Simulation summary

When the reaction O-H* + Si(nBu)(OH)3 → O-Si(nBu)(OH)2* + H2O (Si(nBu)(OH)3 = butyltrihydroxysilane) on SiOCH model surface of methylated a-SiO₂ (2.8 Si-CH₃/nm², 1.4 OH/nm²) (1.45 nm² cell, gas at 10 Pa) is calculated with transition-state theory on HSE06-D3(BJ)//r2SCAN+rVV10 (remark: r2SCAN+rVV10 missed its lab check on sticking probabilities; one patch of a glass that a learned potential made; the slab may have a lower form), the log10(k/s⁻¹) from the adsorbed state at 250 °C is -2.4.

We ran transition-state theory on rev-vdW-DF2//r2SCAN+rVV10 on the reaction Ru(tmm)(CO)3 → Ru(tmm)(CO)2* + CO* (Ru(tmm)(CO)3 = tricarbonyl(trimethylenemethane)ruthenium) at a full inhibitor layer of pyridine (bound by pyridine → C5H4N* + ½ H2; 4.7 per nm²) on pristine Cu(111) (1.48 nm² cell, gas at 10 Pa) (remark: not checked against measurements; a higher saddle may lie on the way; a surface atom is drawn up, over an unknown barrier; an unconfirmed saddle; with estimated vibrations) and found that its log10(k/s⁻¹) from the adsorbed state at 250 °C is -13.2, its common logarithm of the rate coefficient for the reverse process (per second) at 250 °C is 6.6 and its log10 of the site-normalized forward reaction rate in s⁻¹ at 250 °C, treating the reaction as irreversible is -23.5.

When the reaction O-H* + Mo(cht)(CO)3 → O-Mo(CO)3(cht·H)* (Mo(cht)(CO)3 = tricarbonyl(cycloheptatriene)molybdenum) on a-HfO₂ with a surface OH coverage of 6.7 per nm² (1.19 nm² cell, gas at 10 Pa) is calculated with transition-state theory on ωB97M-V//r2SCAN+rVV10 (remark: r2SCAN+rVV10 missed its lab check on sticking probabilities; a higher saddle may lie on the way; a lower path may exist; one patch of a glass that a learned potential made; with estimated vibrations), the log10(k/s⁻¹) from the adsorbed state at 250 °C is -6.3.

We ran transition-state theory on rev-vdW-DF2//r2SCAN+rVV10 on the reaction [C6H5S]* + Hf(NMe2)4 → NMe2* + [C6H5S]Hf(NMe2)3* (Hf(NMe2)4 = tetrakis(dimethylamido)hafnium) at a full inhibitor layer of benzenethiol (bound by PhSH → C6H5S* + ½ H2; 1.9 per nm²) on pristine Ru(0001) (1.57 nm² cell, gas at 10 Pa) (remark: not checked against measurements; from a constrained structure, not a true saddle; with estimated vibrations) and found that its log10(k/s⁻¹) from the adsorbed state at 250 °C is -4.9.

When the reaction [C11H26NSi]* + Hf(NMe2)4 → NMe2* + [C11H26NSi]Hf(NMe2)3* (Hf(NMe2)4 = tetrakis(dimethylamido)hafnium) at a full inhibitor layer of (dimethylamino)dimethyl(octyl)silane (bound by SiMe2(nOct)(NMe2) → SiC11H26N* + CH3*; 1.3 per nm²) on pristine W(110) (1.48 nm² cell, gas at 10 Pa) is calculated with transition-state theory on rev-vdW-DF2//r2SCAN+rVV10 (remark: not checked against measurements; from a constrained structure, not a true saddle; its electronic state is in doubt; with estimated vibrations), the log10(k/s⁻¹) from the adsorbed state at 250 °C is -17.4.

We ran transition-state theory on rev-vdW-DF2//r2SCAN+rVV10 on the reaction O-H* + Mo(C6H6)2 → O-Mo(C6H6)(C6H6·H)* on TiN(111) with θ(O) = 1 at the next N sites and θ(H) = 1/3 on top of the O (0.93 nm² cell, gas at 10 Pa) (remark: this method missed its lab check on sticking probabilities; a lower path may exist; the path was followed in a higher electronic state; with estimated vibrations) and found that its log10(k/s⁻¹) from the adsorbed state at 250 °C is -4.1.

When the reaction O-H* + SiHCl3 → O-SiCl3* + H2 on a-Al₂O₃ with a surface OH coverage of 7.2 per nm² (1.11 nm² cell, gas at 10 Pa) is calculated with transition-state theory on r2SCAN+rVV10 (remark: this method missed its lab check on sticking probabilities; a higher saddle may lie on the way; includes a surface proton's move; one patch of a glass that a learned potential made; other bonds change too; the slab has a lower form), the log10(k/s⁻¹) from the adsorbed state at 250 °C is 6.9.